First-principles data

Task: estimate the GGA-PBEsol result for a nanosheet of SnSSe (remark: doubtful).
Answer: electron effective mass 0.33 m_e

Task: estimate the mBJ result for rutile (titanium dioxide) (+2.25% [100]/[001] shear strain) (remark: doubtful).
Answer: electron effective mass 0.85 m_e
In the lab, unstrained TiO2 (anatase, I41/amd) shows an electron mass of 1 m_e (single crystal).

Q: What does GGA-PBEsol give for CsSr2AsCl2 (P-6m2)?
A: The electron effective mass is 0.26 m_e.

Task: estimate the DFT-LDA result for Cd3ZnSe2Te2 (Cm) (uniaxial [001] strain of -3%).
Answer: electron effective mass 0.05 m_e

Task: estimate the GGA-PBEsol result for BaSrTi2O6 (BST50) (Amm2).
Answer: electron effective mass 0.62 m_e

Task: estimate the GGA-PBE result for YIn3N4 (C2/m).
Answer: electron effective mass 0.08 m_e

Task: estimate the mBJ result for delafossite AgTaN2 (R-3m) (+2% biaxial strain in the (0001) plane).
Answer: electron effective mass 0.49 m_e

Task: estimate the GGA-PBE result for Cd3BeS2Se2 (Cmm2).
Answer: electron effective mass 0.14 m_e

Q: What does r²SCAN give for Sc2YLuO6 (Pm)?
A: The electron effective mass is 0.91 m_e.

Q: What does AM05 give for SiO2 (P6222)?
A: The electron effective mass is 0.53 m_e.
In experiments on SiO2 (amorphous), the electron mass is 0.5 m_e (film, tunnelling effective mass, thermally grown thin oxide, Fowler-Nordheim tunnelling).

Task: estimate the GGA-PBE result for a sheet of WMoSe4 (-1% biaxial strain in its plane) (remark: doubtful).
Answer: electron effective mass 0.68 m_e

Q: What does GGA-PBE give for CaSrTi2O6 (Amm2)?
A: The electron effective mass is 0.66 m_e.

Task: estimate the GGA-PBE result for LiAgF2 (P4/mmm).
Answer: electron effective mass 0.48 m_e

Task: estimate the GGA-PBEsol result for CdZnS2 (Cm) (+3.6% [100]/[010] shear strain).
Answer: electron effective mass 0.14 m_e

Task: estimate the DFT-LDA result for Al3As2Sb (Cm) (ε_biax = +2% in the (001) plane).
Answer: electron effective mass 0.35 m_e

Task: estimate the GGA-PBEsol result for HfGe4SiN8 (C2/m) (-2.25% uniaxial strain along [001]).
Answer: electron effective mass 0.26 m_e

Q: What does GGA-PBEsol give for In2Ga3P5 (R3m)?
A: The electron effective mass is 0.11 m_e.

Task: estimate the r2SCAN+rVV10 result for GaBN2 (Pmm2).
Answer: electron effective mass 0.46 m_e

Task: estimate the GLLB-SC result for GeSiO4 (I-4) (cell parameters taken from SnSiO4).
Answer: electron effective mass 0.63 m_e

Task: estimate the r²SCAN result for ZrTi3O8 (C222) (+3.6% [100]/[010] shear strain) (remark: doubtful: the cells may differ in a second way, such as a distortion that only some of them made, so their differences needn't come from the stated change).
Answer: electron effective mass 0.76 m_e

Task: estimate the GLLB-SC result for WMoS2Se2 (P3m1) (under an applied pressure of 1 GPa).
Answer: electron effective mass 0.55 m_e

Q: What does r²SCAN give for Mg4ZnS5 (C2/m)?
A: The electron effective mass is 0.39 m_e.

Q: What does rev-vdW-DF2 give for Ga4Al4NP7 (Cm) (remark: doubtful: the gap is so narrow that the bands may be inverted)?
A: The electron effective mass is 0.15 m_e.

Q: What does SCAN give for HfGe3O8 (P2)?
A: The electron effective mass is 0.34 m_e.